Calculated properties

WC run on Si1 Ti1 (Cmmm, orthorhombic) finished: density of states within about 0.2 eV of the Fermi level = 0.568 states/eV per atom
GGA-PBEsol run on Ti2PtNiSi2 (P21/m), (010) surface, 5.6 Å film finished: density of states within about 0.2 eV of the Fermi level = 1.001 states/eV per atom
DFT-LDA run on In3P2As (I4/mmm), (100) surface, 5.9 Å film finished: density of states within about 0.2 eV of the Fermi level = 0.785 states/eV per atom
GGA-PBEsol run on CaSiGe (R3m), (11-20) surface, 7.8 Å film finished: density of states within about 0.2 eV of the Fermi level = 0.400 states/eV per atom
rev-vdW-DF2 run on 6R-TaS₂, freestanding sheet, 3 layers thick finished: density of states within about 0.2 eV of the Fermi level = 0.622 states/eV per atom
GGA-PBE run on N2 Zr3 (R3̄c, rhombohedral) finished: density of states within about 0.2 eV of the Fermi level = 0.421 states/eV per atom
r2SCAN+SOC run on Ga1 Pt1 Sr1 Zn1 (112̄0) surface (R3m, rhombohedral), 10.9 Å thin film finished: density of states within about 0.2 eV of the Fermi level = 0.521 states/eV per atom
GGA-PBEsol run on Mo5 Nb1 (010) surface (Cmmm, orthorhombic), 6.7 Å thin film finished: density of states within about 0.2 eV of the Fermi level = 0.963 states/eV per atom
DFT-LDA run on C2 Ta1 Zr1 (R3̄m, rhombohedral) finished: density of states within about 0.2 eV of the Fermi level = 0.283 states/eV per atom, mean Fermi velocity = 7.241 10⁵ m/s
DFT-LDA run on Nb1 Se4 W1 (C2/m, monoclinic), freestanding sheet, number of layers: 1 finished: density of states within about 0.2 eV of the Fermi level = 0.592 states/eV per atom
GGA-PBE run on W3Ni (Pm-3m) finished: density of states within about 0.2 eV of the Fermi level = 0.799 states/eV per atom, mean Fermi velocity = 4.866 10⁵ m/s
r²SCAN run on Ni1 Ru1 (112̄0) surface (R3̄m, rhombohedral), 5.2 Å thin film finished: density of states within about 0.2 eV of the Fermi level = 1.936 states/eV per atom
WC run on rocksalt LuBi (001) surface (Fm3̄m, cubic), 6.1 Å thin film (remark: doubtful) finished: density of states within about 0.2 eV of the Fermi level = 0.126 states/eV per atom
DFT-LDA run on 1T-TiSe₂, freestanding sheet, 4 layers thick finished: density of states within about 0.2 eV of the Fermi level = 0.322 states/eV per atom
GGA-PBE run on ordered CuTe₀.₅Se₀.₅ (112̄0) surface (P6̄m2, hexagonal), 8.1 Å thin film finished: density of states within about 0.2 eV of the Fermi level = 0.722 states/eV per atom
GGA-PBEsol run on Mo1 O5 W1 (010) surface (Amm2, orthorhombic), 5.6 Å thin film finished: density of states within about 0.2 eV of the Fermi level = 0.266 states/eV per atom